Calculated properties

crystal, space group, case, method, remark, E_surf [J/m²]
CsAgSnCl6, P312, "(11-20) surface, 10.2 Å film", DFT (r2SCAN), -, 0.2
hexagonal HfCu₂(10-11) slab, P6/mmm, d_slab = 6.7 Å, hybrid DFT (HSE06), doubtful: it includes the strain energy of another functional's geometry, 1.7